Calculated properties

the isolated neutral Fe–Ru diatomic system (lowest electronic state found, relative to the separate atoms) was studied in scalar-relativistic MP2 (remark: not checked against measurements; far from CCSD(T), as second order isn't enough), where its interatomic potential at 1.3 Å equals 13.38 eV, its interatomic potential at 1.4 Å equals 3.681 eV and its interatomic potential at 1.5 Å equals -1.431 eV.

A Zn atom (bonded to 4 O; to 5 O without the defect; 3.45 Å from the defect) at an O vacancy (charge +2; the missing O was bonded to 1 In, 1 Ga and 1 Zn; nearest metals Zn at 2.3 Å, Zn at 2.8 Å, Ga at 3.0 Å, Ga at 3.0 Å and In at 3.2 Å) in a-InGaZnO$_4$ model prepared by cooling at 3 K/ps was studied in DFT-r2SCAN (remark: such values missed their lab check; a learned potential made the glass), where its ⁶⁷Zn quadrupole coupling constant (C_Q) equals 17.8 MHz and its quadrupole asymmetry parameter η equals 0.04.